Simulation summary

[DFT-LDA] UCo2Pt2Sn [P-4m2], 2 + 2 superlattice (remark: doubtful): D(E) averaged from about 0.4 eV below to about 0.4 eV above EF = 1.524 states/eV per atom, largest atomic spin magnetic moment = 1.135 μ_B